r2SCAN with HSE06 band edges gives a C atom occupying an As lattice site in cubic Ga₇AlAs₈ [F-43m] (ordered alloy, 16e, first shell 1 Al and 3 Ga at 2.45 Å on average, optimal growth conditions for the defect, Δμ_C = 0 eV, Δμ_As = -0.86 eV (elemental reference)) (remark: not checked against measurements) a formation energy with Fermi level at valence band top (charge -1) of 2.11 eV and a formation energy with Fermi level in mid gap of 1.37 eV.
r2SCAN predicts that Si on Ga's site next to Si on Ga's site in zinc-blende GaP [F-43m] (charge +1, C2v symmetry, local vibrational mode: the 4th highest of 6, shared by the defect's Si and Si) has a share of the mode's kinetic energy (on a P 2.28 Å from the defect's Si, the 3rd highest in share of 4 such) of 0.06, a share of the mode's kinetic energy (on a P 2.28 Å from the defect's Si, the 4th highest in share of 4 such) of 0.05 and an angle of the motion from a ⟨111⟩ direction (for the other of the defect's two Si) of 20 degrees.
PBE0-D3(BJ)/SMD//B3LYP-D4 predicts that acid hydrolysis of the Si–N bond in the silicon nitride cluster model SiF₃-N(SiH₃)₂ by H₃O⁺ in aqueous solution (associative pathway, 2 additional explicit waters, etchant concentration 1 mol/L) (remark: this method missed its lab check; in ωB97M-V/SMD it lies below a neighboring minimum, so is no barrier from that side) has a Gibbs energy of the third transition state relative to the separated reactants (H transfer, 25 °C) of 34.9 kJ/mol.
LC-ωPBE-D3(BJ)/SMD//B3LYP-D4 predicts that the aqueous oxidation of the Si-H bond of Si(CH3)3-H (a cluster model of hydrogen-rich SiC or SiCO) by HO2⁻ (reactants plus 3 explicit H2O, etchant conc. 1 M, multistep oxidative route) (remark: this method missed its lab check; the change with temperature is unreliable) has a log10 of the Eyring rate per bond in s⁻¹ (80 °C, 1 mol/L of etchant) of -8.5.
HISS predicts that a Pt atom occupying a Si lattice site in 3C-SiC [F-43m] (total spin moment of 2 μB in the 0 charge state and 3 μB in the -1 charge state) (remark: the spin is unsure; such values missed their lab check) has a vertical emission energy if radiative (electron capture at charge 0) of 0.46 eV, a vertical photoionization energy (electron release from charge -1) of 1.10 eV, a vertical emission energy if radiative (hole capture at charge -1) of 1.66 eV and a vertical photoionization energy (hole release from charge 0) of 2.30 eV.
r2SCAN-D4//ωB97X-D3(BJ) predicts that the precursor complex of the gas-phase O-atom transfer Ru(CO)₃ + N₂O → RuO(CO)₃ + N₂ (multiplicity: singlet) (remark: not checked against measurements) has an enthalpy at 298 K relative to the separated reactants of -94.5 kJ/mol.
HSE06 gives a Na atom occupying an In lattice site in monoclinic InAl₇N₈ [Cm] (alloy with an ordered atomic arrangement) (remark: a charge may not be stable; the host's gap may be too narrow) a transition level above valence band (+1/0) of 0.88 eV and a transition level below conduction band (+1/0) of 3.66 eV.
r2SCAN ΔSCF on r2SCAN+rVV10 geometries predicts that a surface O atom (bonded to 2 La, and to C of the adsorbate; accepting an H bond from O; level with the adsorbate-free surface's top heavy atom) beside intact adsorbed hexafluoroacetylacetone (enol) on hydroxylated hexagonal La₂O₃(0001) with a surface OH concentration of 10.0 × 10¹⁴ cm⁻² (adsorption density 0.83 nm⁻²) (remark: its lab check passed, but had no case like this; one of several forms of this termination; the surface is metastable, as it has a lower form; a bond of the surface opens; a little less sure, as it converged slowly) has a core-level O 1s binding energy (from the vacuum level of the adsorbate-free surface, calibrated to one measured line) of 534.54 eV.
r2SCAN gives an O atom (bonded to 4 In; 3.60 Å from the defect) at an O vacancy (charge 0; the missing O was bonded to 4 In; nearest metals In at 1.9 Å, In at 2.2 Å, In at 2.3 Å, In at 2.7 Å and In at 3.9 Å) in amorphous InGaZnO_x (In/Ga/Zn molar ratio 4/1/1) (remark: not checked against measurements; a learned potential made the glass; with the core hole its sign may differ) an initial-state O 1s binding-energy shift (relative to its element's mean in the defect-free film) of -0.20 eV and an initial-state O 1s binding-energy shift (relative to the same atom without the defect) of -0.07 eV.
LDA predicts that an antiparallel-stacked CdI₂ bilayer (interlayer sliding, AbC AcB → AbC BaC) (stacking order: bottom → top, anions: uppercase) (remark: not checked against measurements) has an energy of a shear domain wall (Frenkel-Kontorova model) of 0.456 eV/nm, an energy of a tensile domain wall (Frenkel-Kontorova model) of 0.777 eV/nm and a width of a tensile domain wall (Frenkel-Kontorova model) of 4.82 nm.
PBEsol on rescaled r2SCAN geometries gives (100) cleavage with Sc replacing Cu atoms at the fracture plane in cubic Cu [Fm-3m] (scandium sheet concentration 3.92/nm², equivalent to 1 in every 4 primitive planar cells, neutral supercell, split at an interlayer distance of 1.79 Å) (remark: not checked against measurements) a change in the rigid work of separation per Sc atom (from the pure crystal's) of -0.14 eV, a peak traction (in rigid separation, estimated at r2SCAN's peak opening) of 23.1 GPa and a relative change in the peak traction (from the pure crystal's, estimated at r2SCAN's peak opening) of -7.5 %.
DD-PBE0 on HSE06 geometries predicts that the La-Zr pair (La_Hf–Zr_Hf) in monoclinic HfO₂ [P2₁/c] (charge 0, spin 1/2, about C1 symmetry, nucleus: Zr with 7 O at 1.97 to 2.27 Å, part of the defect, 3.89 Å from the atom with the most spin) (remark: the isotropic part lacks core polarization) has an axial ⁹¹Zr hyperfine coupling b (A∥ = a + 2b) of -0.08 MHz.